Computed values

- ferrous sulfide (FeS) (P-6m2), under an applied pressure of 6 GPa: r2SCAN (remark: not the ground state) density of states within about 0.2 eV of the Fermi level 0.603 states/eV per atom, mean Fermi velocity 2.541 10⁵ m/s, spin polarisation near the Fermi level -10.45 %, largest spin moment on one atom 3.418 μB; vs expt.: FeS (hexagonal) at ambient pressure: ordered moment = 4 μB (for Fe, neutron diffraction)
- Ta2Nb2Ni5 (Immm), lattice fixed to that of Ta2Nb2Ir5: PBEsol density of states within about 0.2 eV of the Fermi level 1.184 states/eV per atom, shear modulus (Hill average) 33.09 GPa, Young's modulus (Hill average) 87.23 GPa, Poisson's ratio (Hill average) 0.318, longitudinal speed of sound in a polycrystal 3.528 km/s, transverse speed of sound in a polycrystal 1.822 km/s
- CaCuAsF (P4/nmm), +1% uniaxial strain parallel to [100]: HSE06 density of states within about 0.2 eV of the Fermi level 0.179 states/eV per atom, energy relative to the unstrained cell 0.335 meV/atom, uniaxial stress, positive in tension 0.490 GPa
- AgKIn2O2 (Cm): optB88-vdW (remark: doubtful: it relaxed to a cell whose proportions differ from the given one's by over 8%) density of states within about 0.2 eV of the Fermi level 0.204 states/eV per atom
- Hf2WS2Se4 (Cm): rev-vdW-DF2 density of states within about 0.2 eV of the Fermi level 0.501 states/eV per atom
- VB3 (R-3m): MGGAC density of states within about 0.2 eV of the Fermi level 0.154 states/eV per atom
- Cu3SbTe4 (I-42m), biaxial ε_∥ = +2%, (001) plane: r2SCAN density of states within about 0.2 eV of the Fermi level 0.307 states/eV per atom, energy relative to the unstrained cell 4.135 meV/atom, mean in-plane stress, positive in tension 1.196 GPa
- IrAg7 (Fm-3m), under an applied pressure of 12 GPa: LDA density of states within about 0.2 eV of the Fermi level 0.401 states/eV per atom
- NbIr3Al2 (P4/mmm): PBEsol density of states within about 0.2 eV of the Fermi level 0.284 states/eV per atom, shear modulus (Hill average) 141.7 GPa, Young's modulus (Hill average) 360.0 GPa, elastic constant C11 457.9 GPa, elastic constant C12 139.0 GPa, elastic constant C13 188.2 GPa
- BaSrRhGe (R3m): SCAN density of states within about 0.2 eV of the Fermi level 0.988 states/eV per atom
- Ni3Cd (I4/mmm): r²SCAN+SOC density of states within about 0.2 eV of the Fermi level 0.991 states/eV per atom, largest spin moment on one atom 0.672 μB, largest orbital moment on one atom, in size 0.068 μB
- PtZrSe3Te (Pm), ε = +1.5% along [001], all other strain components zero: r²SCAN+rVV10 density of states within about 0.2 eV of the Fermi level 0.128 states/eV per atom, energy relative to the unstrained cell 1.591 meV/atom, uniaxial stress, positive in tension 1.442 GPa
- SrRu2Ga5 (Immm), on the lattice of SrCo2Ga5: r2SCAN density of states within about 0.2 eV of the Fermi level 0.474 states/eV per atom
- GeTiS2Te2 (P-3m1): vdW-DF-C09 density of states within about 0.2 eV of the Fermi level 0.327 states/eV per atom
- LaPdCuZn (R3m), (0001) plane strained biaxially by -1.5%, remaining dimensions unchanged: r²SCAN+rVV10 density of states within about 0.2 eV of the Fermi level 0.565 states/eV per atom, mean Fermi velocity 5.193 10⁵ m/s, energy relative to the unstrained cell 5.828 meV/atom, mean in-plane stress, positive in tension -3.268 GPa
- Ti4O5 (I4/m), biaxial ε_∥ = +1%, (001) plane: GFN1-xTB (tight binding) density of states within about 0.2 eV of the Fermi level 2.288 states/eV per atom, energy relative to the unstrained cell 0.954 meV/atom, mean in-plane stress, positive in tension 0.970 GPa
- K2TaAlO6 (Fm-3m): LDA density of states within about 0.2 eV of the Fermi level 0.593 states/eV per atom
- CaLaAg (I4mm), lattice fixed to that of CaLaZn: WC density of states within about 0.2 eV of the Fermi level 1.240 states/eV per atom, mean Fermi velocity 2.953 10⁵ m/s
- FePt3Cd2 (P4/mmm): HSE12s density of states within about 0.2 eV of the Fermi level 0.195 states/eV per atom, spin polarisation near the Fermi level -4.22 %, largest spin moment on one atom 3.899 μB
- Ti5Te4 (I4/m): MVS density of states within about 0.2 eV of the Fermi level 0.698 states/eV per atom
- Mn3CuAl4 (Pmmm), +1.2% biaxial strain in the (001) plane: r2SCAN density of states within about 0.2 eV of the Fermi level 0.548 states/eV per atom, spin polarisation near the Fermi level -32.72 %, largest spin moment on one atom 2.904 μB
- Au4MnSe4 (I-42m), lattice fixed to that of Au4MnTe4: r2SCAN density of states within about 0.2 eV of the Fermi level 0.562 states/eV per atom, spin polarisation near the Fermi level 29.51 %, largest spin moment on one atom 4.320 μB
- NiCu6Zn (P4/mmm): BLYP density of states within about 0.2 eV of the Fermi level 0.346 states/eV per atom
- PdCo4Ag (F-43m): r2SCAN density of states within about 0.2 eV of the Fermi level 0.904 states/eV per atom, spin polarisation near the Fermi level -69.85 %, largest spin moment on one atom 2.006 μB